Calculated properties

compound; space group; case; functional; remark; result
argutite (germanium oxide); -; Ge vacancy defect, charge -3, spin 1/2, about C1 symmetry, nucleus: Ge with 6 O at 1.76 to 1.98 Å, 4.33 Å from the atom with the most spin; HSE06; -; "e²qQ/h of ⁷³Ge 24.3 MHz; EFG asymmetry parameter η 0.63; local spin population from Voronoi analysis -0.001 electrons"
α-quartz silicon(IV) oxide; P3_221; Ge–C complex (Ge_Si–C_Si), charge -1, spin 1/2, about C1 symmetry, nucleus: Ge with 4 O at 1.80 to 2.00 Å, part of the defect and with the most spin; DD-PBE0 on HSE06 geometries; this charge is never the stable one; "e²qQ/h of ⁷³Ge 44.9 MHz; local spin population from Voronoi analysis 0.480 electrons"